Calculated properties

[HSE06 hybrid DFT] Ta₂RuSi₂ (space group C2/m), neutral tantalum-site vacancy (VTa), supercell size: 30 atoms: calculated energy of the lowest unoccupied state relative to the highest occupied state = 0.000 eV
[r2SCAN+SOC] Lu₂CAt₂ (space group P-3m1) (remark: doubtful: it includes the strain energy of another functional's geometry): enthalpy of formation = -0.89 eV atom⁻¹
[r2SCAN meta-GGA] Mn₂CrGeN (space group I4/mcm) (remark: doubtful): V/N = 11.9 Å³/atom
[GGA-PBEsol] CdZn₄SeTe₄ (11-20) surface (space group R3m), 8.6 Å thick: ionization potential = 5.30 eV
[r2SCAN meta-GGA] fluorite-type neptunium dihydride (111) surface, 5.9 Å thick (remark: not the ground state): workfunction = 3.29 eV
[HSE06+D3(BJ)] TaW2S4Se2 (space group Cm), neutral Se vacancy (next to 1 Ta and 2 W), 27-atom cell: DOS within ~0.4 eV of EF = 0.289 states/eV per atom
[GGA-PBEsol] MgSc₄RuGa₂ (space group R-3m), neutral scandium-site vacancy (VSc) (14-fold site), 32-atom simulation cell, with respect to the elemental phases: defect formation enthalpy ΔHf = 2.69 eV
[MACE-MPA-0 (machine-learned potential)] SrSn₂Te₃ (space group Pmc2₁): enthalpy of formation = -0.72 eV atom⁻¹
[r2SCAN meta-GGA] In₄Ga₃P₃As₄ (space group Cm), neutral gallium antisite on the arsenic site (GaAs) (site 1 of 4), supercell size: 42 atoms: average outward movement of the atoms coordinating the defect site = -0.026 Å, maximum host-atom displacement = 0.082 Å
[AM05] YScAgZn (110) surface (space group F-43m), 7.3 Å thick: DOS within ~0.2 eV of EF = 1.181 states/eV per atom
[DFT-LDA] MgZn₃S₄ (space group P-43m), substitutional arsenic impurity at the sulfur site (AsS), substitution level 1/16 (remark: doubtful: it includes the strain energy of another functional's geometry): ΔE_sub = 3.38 eV
[HSE12s] Fe₂PtNi (11-20) surface (space group R-3m), 6.5 Å thick: calculated bandgap = 0.00 eV
[HSE12] chalcopyrite zinc tin nitride (space group I-42d): calculated lowest direct band-gap energy E_dir = 1.600 eV
[HISS] Ca₃Mg₂Zn₂, (100) film, thickness t ≈ 11 Å (ordered-cell indices), Al substitution at the outermost Mg sites: DOS within ~0.2 eV of EF = 0.575 states/eV per atom
[DFT-LDA] Zn₂In₂S₅ (space group R3m), substitutional bromine impurity at the sulfur site (BrS) (next to 1 Zn), substitution level 1/20 (remark: doubtful: it includes the strain energy of another functional's geometry): ΔE_sub = 0.34 eV
[HSE06 hybrid DFT] Ta2W2C3Si (space group C2/m), (010) surface, 6.1 Å film (remark: doubtful: it includes the strain energy of another functional's geometry): surface energy = 2.45 J/m²